SevenNet-l3i5 (machine-learned potential) predicts that the neutral Co vacancy (V_Co) in ScZrCo4 (space group F-43m) (24-atom cell, from the pure elements) has a defect formation energy of 1.7 eV.
MACE-MPA-0 (machine-learned potential) gives the neutral Cd vacancy (V_Cd) in zinc-blende cadmium(II) oxide (32-atom cell, O-rich) a defect formation energy of 2.0 eV.
DFT (PBE) gives a neutral Y vacancy (site 1 of 2) in Y2TaNbO8 (space group C2) (24-atom cell, from the pure elements) (remark: doubtful) a defect formation energy of 14.7 eV.
WC gives the neutral C vacancy (V_C) (next to 2 C and 2 Si) in C3Si (space group P-4m2) (under +1% of biaxial strain in the (001) plane, 32-atom cell, Si-rich) (remark: doubtful: it includes the strain energy of another functional's geometry) a defect formation energy of 1.7 eV.